DFT results

Q: What does DFT-r2SCAN give for LaYO$_3$ (#164) (at p = 5 GPa)?
A: The a-axis lattice constant is 3.771 Å, the c-axis lattice parameter is 11.72 Å, the crystallographic density D$_x$ is 6.343 g/cc, the average distance from each atom to its closest neighbor is 2.327 Å, the minimum first-shell coordination distance d$_{min}$ of O is 2.239 Å and the d$_{max}$ from O to its first coordination shell is 3.109 Å.

Q: What does DFT-r2SCAN give for BeZn4Se3Te2 (Imm2) (-0.5% uniaxial strain along [010])?
A: The a-axis lattice constant is 4.065 Å, the cell parameter along the b axis is 4.055 Å, the c-axis lattice parameter is 28.82 Å, the crystallographic density D$_x$ is 5.330 g/cc, the average distance from each atom to its closest neighbor is 2.465 Å and the minimum first-shell coordination distance d$_{min}$ of Zn is 2.461 Å.

Task: estimate the r2SCAN+rVV10 result for Pb$_3$Zn$_2$Se$_5$ (#160) (biaxial ε$_∥$ = +1%, (0001) plane).
Answer: strain perpendicular to the (0001) plane -1.003 %

Task: estimate the DFT-PBEsol result for Zn$_4$SSe$_2$Te (#25).
Answer: v$_t$ (polycrystal) 2.321 km s⁻¹ and Debye temperature from elastic constants 272.2 K